First-principles data

Q: What does r2SCAN give for Ag3GaAl2 (space group P21/m)?
A: The interband ε2 (0.5 eV) is 117, the interband ε2 (0.75 eV) is 88, the interband ε2 (1 eV) is 53, the interband ε2 (1.25 eV) is 38, the interband ε2 (1.5 eV) is 32 and the interband ε2 (2 eV) is 29.

Q: What does r2SCAN give for Ru2P (space group P-62m)?
A: The formation energy is -0.40 eV per atom.

Q: What does r2SCAN give for cubic double perovskite barium gadolinium niobate?
A: The shear modulus is 77.6 GPa, the Young's modulus is 198 GPa, the Poisson ratio is 0.27, the density is 6.67 g/cm³, the hydrostatic bulk modulus is 145 GPa and the universal anisotropy index is 0.38.

Q: What does r2SCAN+U give for the calcium lanthanum iron oxide CaLaFe2O6 (space group P21/m)?
A: The nearest neighbours (Fe–O) is 1.94 Å, the nearest neighbours (Ca–O) is 2.38 Å and the nearest neighbours (La–O) is 2.43 Å.